Calculations on Ti2FeCoIr2In2 in P-4m2 with DFT-r2SCAN yield a density of 11.3 g/cm³.

With DFT-r2SCAN, we obtain for Cu2InAl3 in P-4m2 a mean interband ε2 from 800 to 2500 nm of 14.

With r²SCAN+rVV10, we obtain for ordered Rb₀.₅K₀.₅GeBr₃ in C2/c, #15 a mean Bader basin volume (Rb) of 29.3 Å³, a mean Bader basin volume (K) of 22.6 Å³, a mean Bader basin volume (Ge) of 23.3 Å³ and a mean Bader basin volume (Br) of 40.5 Å³.

With DFT-r2SCAN, we obtain for Al₄Ga₇Zn in P1̄, #2 a mean Bader basin volume (Zn) of 15.5 Å³, a mean Bader basin volume (Ga) of 18.3 Å³ and a mean Bader basin volume (Al) of 14.1 Å³.